Computed values

According to DFT-PBEsol, an additional atom of platinum in cubic NiSi2 in Fm-3m (having taken the site of one Ni, which it pushed off) (remark: not checked against measurements; the real crystal may never be dilute in its defects) has a ΔE_f relative to the most stable Pt site (Ni-rich limit set by E_f = 0 for a native defect) of 2.00 eV, a ΔE_f relative to the most stable Pt site (Si-rich limit set by E_f = 0 for a native defect) of 3.03 eV and a formation energy above that of the most favorable Pt site, for chemical potentials at the middle of their allowed range of 2.32 eV.